Simulation summary

At the r2SCAN meta-GGA level, TiAu$_{2}$Zn (I4/mmm) (on the lattice of TiPd2Zn) shows a mean nearest-neighbour distance of 2.714 Å and an average nearest-neighbor distance at the 12-coordinate Au site of 2.741 Å.
According to DFT (PBEsol), ZrTi$_{3}$Zn$_{4}$ (P4mm) has an atomic volume of 15.8 Å^3/atom.
According to r2SCAN+SOC, HfNb$_{2}$Al (P4/mmm) has a formation enthalpy of -0.13 eV per atom.
According to DFT (PBEsol), CaSeO$_{4}$ (calcium selenate) (I4$_{1}$/amd) has a calculated E$_{gap}$ of 3.61 eV.
According to DD-RSH-CAM+SOC, Cd$_{3}$Mg$_{2}$S$_{4}$Se (R3m) has a calculated E$_{gap}$ of 2.57 eV.
According to SevenNet-0 (machine-learned potential), TaWMo$_{3}$ (I4mm) has a Voigt–Reuss–Hill shear modulus of 23.78 GPa, an isotropic Young's modulus in the Voigt–Reuss–Hill (VRH) scheme of 69.02 GPa, a C11 of 298.0 GPa, a C12 of 221.9 GPa, a C13 of 207.6 GPa and a C33 of 264.6 GPa.
At the optB86b-vdW level, CaZn$_{2}$Se$_{3}$ (P3m1) shows an electron band mass of 0.12 m₀.
At the mBEEF level, HgPb$_{3}$Se$_{3}$Te (R3m) shows a formation enthalpy of -0.34 eV per atom.
At the HSE06 hybrid DFT level, LaLuO3 (P-6m2) shows an electron band mass of 0.51 m₀.
At the r2SCAN meta-GGA level, Cs$_{2}$ZrBr$_{5}$I (I4mm) (+1.6% biaxial strain in the (100) plane, other dimensions held) shows a strain-induced change in total energy of 1.469 meV/atom and a ⟨σ$_{∥}$⟩ (tension positive) of 0.359 GPa.
At the HSE06 hybrid DFT level, Sc$_{2}$AgZn (Cmcm) shows an atomic volume of 19.6 Å^3/atom.
According to r2SCAN meta-GGA, MgPtCuSn (F$\bar{4}$3m) (remark: without LO-TO splitting) has a highest Γ-point phonon frequency of 250 cm⁻¹.
At the r2SCAN meta-GGA level, Mg2Hg2ZnS5 (R3m) (on the lattice of Cd2Hg2ZnS5) shows a mean nearest-neighbour distance of 2.487 Å and an average nearest-neighbor distance at the 4-coordinate Mg site of 2.492 Å.
According to r2SCAN meta-GGA, Rb$_{2}$ThPbSeS$_{3}$ (Pm) (on the lattice of K2ThPbSeS3) has a mean nearest-neighbour distance of 2.931 Å and an average nearest-neighbor distance at the 6-coordinate Rb site of 3.303 Å.
At the OFR2 level, MgCuP (P4/nmm) shows a relative energy E$_{rel}$ (reference: F$\bar{4}$3m structure) of -42.10 meV/atom.
At the DFT-LDA level, rock-salt GaTe (Fm-3m) (-2% uniaxial strain along [111]) shows a lowest zone-center optical phonon frequency (negative if imaginary) of 92.33 cm⁻¹.
According to r2SCAN meta-GGA, Ca$_{6}$NiPd$_{2}$In$_{3}$ (Cmmm) has a calculated E$_{gap}$ of 0.00 eV.
At the SCAN level, MgZn3STe3 (Pmm2) (remark: doubtful) shows a m$_{h}$* (harmonic average over directions) of 0.395 m₀.
According to r2SCAN meta-GGA, BaCu$_{2}$HfS$_{4}$ (I222) (+2.4% uniaxial strain along [100]) has a longest Hf–X distance (X = first-shell neighbor) of 2.408 Å and a mean transverse normal strain of -0.831 %.
At the SevenNet-0 (machine-learned potential) level, NbMo2 (Fd-3m) shows an atomic volume of 17.4 Å^3/atom.
According to DFT-LDA, SrO$_{4}$ (strontium superoxide) (P2/m) (remark: without LO-TO splitting) has a highest Γ-point phonon frequency of 1358 cm⁻¹.
At the rev-vdW-DF2 level, Li6Ag2B (Fm-3m) (on the lattice of Pd6Ag2B) shows a density of states N(E) averaged over approximately E$_{F}$ ± 0.2 eV of 0.400 states/eV per atom.
According to r2SCAN meta-GGA, BaPbLu$_{4}$O$_{8}$ (Amm2) (-1.5% biaxial strain in the (001) plane) has a longest Pb–X distance (X = first-shell neighbor) of 2.405 Å and a lattice strain Δd/d$_{0}$ of the (001) planes of 1.258 %.
At the HSE06 hybrid DFT level, In$_{3}$GaN$_{4}$ (Pm) shows a calculated E$_{gap}$ of 1.06 eV.